AlIn₃Te₈ (C2/m), at the lattice parameters of AlIn₃Se₈ | r2SCAN+D3(BJ) | mean nearest-neighbour distance: 2.758 Å | mean distance between the Te site and its first-shell neighbors: 2.799 Å